First-principles data

r²SCAN+rVV10 run on hexagonal Nb3 Sb1 Te3 [No. 176] finished: net magnetic moment μ = 0.00 Bohr magnetons per atom
r2SCAN run on orthorhombic Cu1 K2 Mn3 P3 [No. 40] finished: net magnetic moment μ = 0.00 Bohr magnetons per atom